- orthorhombic BN (Cmc21, no. 36), neutral B interstitial (B_i), +1.6% biaxial strain in the (11-20) plane, 32-atom supercell: LDA (remark: doubtful: the moment doesn't fit the electron count, so bands are partly filled on this k-mesh) net spin moment of the cell 0.750 μB, largest spin moment on one atom 0.287 μB
- NaCl-type InP(001) surface, 11.1 Å thick: PBE surface energy 0.32 J/m2; vs experiment: InP (F-43m): surface energy 0.86 J/m² ((110) face, fracture surface energy)
- tetragonal LiAlNi4Se8 (I-4m2, no. 119), neutral Se vacancy (V_Se) (next to 1 Al and 3 Ni), 28-atom cell, chemical potentials of the pure elements: MACE-MPA-0 (machine-learned potential) defect formation energy 1.27 eV
- C15 MgZn2 (Fd-3m), Ti substituting for Mg, 1 in 8: revPBE density of states within about 0.4 eV of the Fermi level 0.368 states/eV per atom
- rhombohedral MoSeTe (R3m, no. 160): PBE+D3(BJ) elastic constant C13 21.42 GPa, elastic constant C33 62.18 GPa, elastic constant C44 24.82 GPa, Poisson's ratio (Hill average) 0.215
- hawleyite (CdS), (110) surface plane, 10.4 Å thick: Stillinger-Weber (force field) surface energy 0.92 J/m2
- rhombohedral ordered GaP0.75As0.25 (R-3m, no. 166), substitutional Si on the As site (Si_As), sublattice concentration 1/4: r2SCAN (remark: doubtful: it includes the strain energy of another functional's geometry) substitution energy 1.18 eV
- cubic Fe4Co3Pd (Im-3m, no. 229), neutral Co-on-Pd antisite (Co_Pd), 32-atom cell, chemical potentials of the pure elements: SevenNet-l3i5 (machine-learned potential) defect formation energy -0.92 eV